{"compound": "Hf0.5Zr0.5O2:(Mg,W) in the polar Pca2₁ phase, on 6.25% and 6.25% of cation sites respectively", "system": "stress-free, one Hf14Zr14Mg2W2O64 SQS, monodomain, 1 = long axis, 3 = polarization direction with fluorite as the nonpolar reference", "method": "r²SCAN+rVV10", "remark": "not checked against measurements", "elastic constant C44 [GPa]": 87, "elastic constant C55 [GPa]": 83, "elastic constant C66 [GPa]": 120}
{"compound": "bare Au(111)", "system": "ordered monolayer of the carboxylic acid C7H6O2 (R-COOH → RCOO* + ½ H2, R = phenyl), 3.92 molecules per nm², 2 per cell", "method": "BEEF-vdW on rev-vdW-DF2 geometries", "remark": "this kind of calculation missed its lab check; such changes were mostly too negative; without the herringbone reconstruction", "change in work function on coating [eV]": -0.79}
{"compound": "wurtzite aluminum nitride", "space_group": "No. 186", "system": "silicon substitutional on aluminum next to a boron substitutional on aluminum, charge +1, C1 symmetry, local vibrational mode: the 2nd highest of 4", "method": "r2SCAN meta-GGA", "remark": "may lie within the host's longitudinal optical band", "isotope shift of the harmonic wavenumber (¹⁰B in place of ¹¹B at the defect's B) [cm-1]": 24.2}
{"compound": "the aqueous cleavage of the Si-Ge bond of SiH2(GeH3)-GeH3 (a cluster model of SiGe) by water", "system": "1 further explicit water, in pure water, direct path with no adduct", "method": "ωB97M-V/C-PCM//B3LYP-D4", "remark": "this method missed its lab check; the change with temperature is unreliable; ωB97M-V's barriers for Ge and SiGe are far above those from measured etch rates", "log10 of the Eyring rate per bond in s⁻¹ (80 °C, in pure water)": -9.4, "log10 of the Eyring rate per bond in s⁻¹ (160 °C, in pure water)": -6.5}
{"compound": "non-crystalline In–Ga–Zn oxide with [In]:[Ga]:[Zn] = 3:1:2", "system": "Ga atom (bonded to 4 O; 3.14 Å from the defect) at an O vacancy with one H 2.8 Å away (charge -1; as H on metal; the missing O was bonded to 2 In, 1 Ga and 1 Zn; the metals nearest to the vacant site are In at 1.5 Å, In at 2.1 Å, Zn at 2.2 Å, Ga at 2.2 Å and Ga at 3.4 Å)", "method": "HSE06 on r²SCAN geometries", "remark": "such values missed their lab check; a learned potential made the glass; metals trap two of the electrons, and in HSE06 such forms are almost never as stable as charge +1", "quadrupole coupling C_Q of ⁷¹Ga [MHz]": -16.0}
{"compound": "OH-terminated α-cristobalite SiO2(101) bearing 4.9 single Si–OH groups per square nanometer", "system": "adsorbed product of the step O-Co(C5H5)* + HCOOH → O-Co(O2CH)* + CpH (earlier: CoCp2 binds at O-H and loses Cp as CpH), coverage = 0.61/nm2", "method": "r²SCAN on r²SCAN+rVV10 geometries", "remark": "the product may have lower forms", "shift of the vacuum level by the adsorbate (relative to the adsorbate-free surface) [eV]": -0.13}
{"compound": "loss of one H atom from adsorbed Pt(C2H5)F5 to the Pt(111) surface, leaving Pt(C2H4)F5* and H*", "method": "rev-vdW-DF2", "remark": "this method missed its lab check; further bonds break past the saddle", "activation barrier from the adsorbed reactant [eV]": 0.99}
{"compound": "a-In-Ge-O (In:Ge = 5:1) containing an H_i defect", "system": "155-atom cell, configuration 3, Fermi energy at the conduction band edge, ½H2 reference", "method": "DD-PBE0", "remark": "a learned potential made the glass; not checked against measurements", "formation energy at the most stable site (charge +1) [eV]": -0.90, "formation energy at the most stable site (charge -1, counting only the hydride at -1) [eV]": 0.66, "formation energy at the most stable site (charge -1, as a hydroxyl beside two trapped electrons) [eV]": -0.16}
{"compound": "the gas-phase ligand exchange Cu(acac)2 + Si2H6 → CuH(acac) + CH3C(O)CHC(CH3)OSiH2SiH3", "system": "acac: acetylacetonate", "method": "ωB97X-D3(BJ)", "Cu-H distance (new bond in the first product) [Å]": 1.50, "Cu-H Mayer bond order (new bond in the first product)": 0.94, "Hirshfeld charge on the Cu in the first product [e]": 0.52, "Si-O distance (new bond in the second product) [Å]": 1.70, "Si-O Mayer bond order (new bond in the second product)": 1.09, "Hirshfeld charge on the Si at the reaction site in the second product [e]": 0.28}
{"compound": "initially bare Si(100), with buckled dimers (p(2×2)), then modified (added HBr: 1.7 per nm²)", "system": "recoil ejection of SiBr from the surface, kick along the outward normal to the group SiBr as a whole, which has 3 Si-Si bonds to the surface and whose Si lies 2.08 Å below the highest atom, 1.18 nm² cell at 0 K", "method": "r2SCAN meta-GGA", "mean length of its Si-Si bonds to the surface (before the kick) [Å]": 2.37, "Si-Br bond length within the group (before the kick) [Å]": 2.25, "total Bader charge of the group (before the kick) [e]": -0.16}
{"compound": "titanium disilicide (TiSi2)", "space_group": "No. 70", "system": "suspended (010)-oriented film, 1.24 nm in thickness,, 18-atomic-layer slab, a shortest and c longest, Si termination on both sides, each cut 0.72 Å above the next Ti plane, ordered Cl overlayer adsorbed on the top side at a coverage of 4.9 atoms nm⁻²", "method": "RPBE on rescaled r²SCAN geometries", "remark": "not checked against measurements", "adsorption energy per Cl atom (against ½ Cl2, negative if bound, without zero-point energy) [eV]": -2.14}
{"compound": "m-hafnia", "system": "interstitial hydrogen next to a barium substitutional on hafnium, charge 0, spin 1/2, about C1 symmetry, nucleus: H with 1 O at 0.97 Å, 1 Hf at 2.37 Å and 1 Ba at 2.95 Å, part of the defect, 5.6 Å from the atom with the most spin", "method": "DD-PBE0 on HSE06 geometries", "remark": "this charge is never the stable one", "isotropic ¹H hyperfine coupling a [MHz]": 0.01, "axial ¹H hyperfine coupling b (A∥ = a + 2b) [MHz]": 0.72, "net spin on the atom (in its Voronoi cell) [electrons]": 0.000}
{"compound": "Ia-3 phase of In2O3 in which iodine substitutes for 4.17% of the oxygen atoms (1.9×10²¹ dopants per cm³)", "system": "periodically repeated neutral dopants, lattice constants fixed at the undoped r2SCAN values, no SOC", "method": "HSE06 on r²SCAN geometries", "remark": "this method missed its lab check", "computed change in the band gap on doping (between the host-like band edges) [eV]": -0.044}
{"compound": "magnesium and tungsten co-doped GaN, rocksalt phase, at 25% and 8.33% of the cation sites, respectively", "system": "fully relaxed, single Ga32Mg12W4N48 SQS", "method": "r²SCAN+rVV10", "remark": "this method missed its lab check", "energy relative to the wurtzite phase [meV per formula unit]": 391.0}
{"compound": "Ti substituting for Al at the Σ7 (321)[-111] symmetric tilt grain boundary in CsCl-type NiAl", "system": "one solute atom per 0.92 nm²", "method": "r2SCAN meta-GGA", "remark": "not checked against measurements", "Rice-Wang change in the work of separation per solute atom (negative if embrittling) (solute at its most stable site on either fracture surface) [eV]": 0.12, "change in the work of separation per area (solute at its most stable site on either fracture surface) [J/m²]": 0.02, "free-surface segregation energy from a substitutional site in bulk NiAl (negative if bound) (solute at its most stable site on either fracture surface) [eV]": -0.24}
{"compound": "a parallel bilayer of MgBr2 on HfSe2 in AbC AbC stacking", "system": "sites lettered from the bottom, anions in capitals, strained to a common lattice", "method": "DFT-LDA", "remark": "not checked against measurements", "interlayer spacing between the facing atomic planes [Å]": 3.044, "electrostatic potential step (vacuum above minus below) [mV]": 158.7, "interlayer shear mode of rigid layers [cm-1]": 15.7, "interlayer breathing mode of rigid layers [cm-1]": 30.8}
{"compound": "SiH2Cl2 adsorbed on Si-terminated IrSi(011) (axes b < a < c) precovered with 2.5 CH2CHCH2 per nm²", "system": "A = 1.57 nm²", "method": "rev-vdW-DF2", "net Bader charge on the adsorbate [e]": -0.02, "work function change on adsorption [eV]": 0.20, "highest harmonic wavenumber of the adsorbate [cm-1]": 2207}
{"compound": "SiH3CH3 adsorbed on Ni/Si-terminated NiSi(111) precovered with 6.9 Cl per nm²", "system": "1.16 nm² cell", "method": "rev-vdW-DF2", "remark": "this method missed its lab check on clean surfaces", "adsorption energy (negative if bound) [eV]": -0.42}
{"compound": "wurtzite GaN", "space_group": "P63mc", "system": "Fe on Ga's site next to interstitial N, in its lowest form at each charge", "method": "DD-r²SCAN", "remark": "not checked against measurements", "relaxation volume (charge 0) [Å³]": 10.7, "slope of the formation energy with tensile biaxial strain in the (001) plane (charge 0) [meV/%]": -104, "slope of the formation energy with tensile strain under uniaxial stress along [100] (charge 0, minimum over orientations) [meV/%]": -52, "slope of the formation energy with tensile strain under uniaxial stress along [100] (charge 0, maximum over orientations) [meV/%]": -1}
{"compound": "monolayer MoS2 with a top-layer S vacancy fraction of 1/16", "system": "etch step PF3(g) → F (on 2 Mo) + PF2 (near the surface, with no covalent bond to it) (PF3 breaking its P-F bond), in-plane cell area of 1.40 nm²", "method": "transition-state theory on rev-vdW-DF2//r²SCAN+rVV10", "remark": "not checked against measurements; its electronic state is in doubt", "log10 of the rate of crossing the barrier in s⁻¹ (from the gas at 1 Torr, per free site, 25 °C)": -16.9, "log10 of the rate of crossing the barrier in s⁻¹ (from the gas at 1 Torr, per free site, 250 °C)": -8.6, "log10 of the rate of crossing the barrier in s⁻¹ (from the gas at 1 Torr, per free site, 600 °C)": -4.0, "log10 of the rate constant of crossing the barrier in s⁻¹ (from the adsorbed state, 25 °C)": -9.8, "log10 of the rate constant of crossing the barrier in s⁻¹ (from the adsorbed state, 250 °C)": -0.4}
{"compound": "PtAl2", "space_group": "Fm-3m", "system": "B trapped at a vacancy of Al, B next to 3 Pt and 3 Al, including the vacancy's formation, B taken from B2H6 with release of H2, removed Al referred to the pure element", "method": "RPBE on rescaled r²SCAN geometries", "remark": "not checked against measurements", "solution energy (without zero-point energy) [eV]": 2.78, "solution energy (with zero-point energy from r2SCAN) [eV]": 2.41}
{"compound": "CoCp(CO)2 adsorbed on W(110), with half a layer of O in threefold hollows (2×1)", "system": "adsorbed as the whole molecule, 0.88 per square nanometre", "method": "r²SCAN+rVV10", "remark": "not checked against measurements; at best metastable, as a reacted form is lower in r2SCAN+rVV10", "adsorption energy (negative if bound) [eV]": -2.05}
{"compound": "β-silicon nitride", "system": "vacant nitrogen site next to an oxygen substitutional on nitrogen, N sites with 3 Si ligands, mean bond length 1.73 Å, and 3 Si ligands, mean bond length 1.74 Å, net spin moment 1 μB when the charge is +1 and 0 μB when it is 0", "method": "r2SCAN meta-GGA", "remark": "one charge is never the lowest (negative U)", "mass-weighted displacement ΔQ between the charge states (+1/0) [amu^½ Å]": 1.70, "largest displacement of an atom between the charge states (+1/0) [Å]": 0.18}
{"compound": "a 5-atom In cluster on bare InP(110)", "system": "lowest form found, unreacted with the surface", "method": "r²SCAN+rVV10", "remark": "this method missed its lab check; the flat form isn't level", "binding energy per atom against isolated adatoms (positive if bound) [eV]": 0.35, "energy to detach one atom as an isolated adatom [eV]": 0.56, "binding energy per atom against free atoms (positive if bound) [eV]": 2.47, "energy to split into adsorbed clusters of 3 and 2 atoms [eV]": 0.78}